DFT results

Ta$_4$N$_3$ (I4/mmm), interstitial Mn atom, vacancy-ordered rock-salt structure by PBEsol on r²SCAN geometries (remark: not checked against measurements) → heat of solution of Mn from bulk manganese 4.54 eV
Nb4N3 (I4/mmm), Fe on Nb's site, the lowest of the inequivalent sites by PBEsol on r²SCAN geometries (remark: not checked against measurements) → solution energy of Fe relative to bulk Fe and bulk Nb 2.39 eV
NbB$_2$ (P6/mmm), Na atom occupying a Nb lattice site by optB86b-vdW on r²SCAN geometries (remark: not checked against measurements) → solution energy of Na relative to bulk Na and bulk Nb 1.79 eV
W$_2$C (P$\bar{3}$1m), interstitial Ta atom by r2SCAN meta-GGA (remark: not checked against measurements; it pushes an atom of W off its site) → heat of solution of Ta from bulk tantalum 5.27 eV